hydroxylated MgO(111) substrate with 13.1 × 10¹⁴ bridging OH groups/cm², surface O atom (bonded to 3 Mg, and to Mg of the adsorbate; 0.1 Å above the adsorbate-free surface's top heavy atom; one of 2 alike) beside the adsorbed product of the step O-H* + O-Mg(C5H5)* → (O)2Mg* + CpH (earlier: MgCp2 binds at O-H and loses Cp as CpH), coverage 1.09 per nm² | r2SCAN+rVV10 (remark: the product may have lower forms) | minimum O–Mg bond length: 2.00 angstrom | O-Mg bond length (max): 2.06 angstrom | surface–adsorbate O–Mg bond length: 1.85 angstrom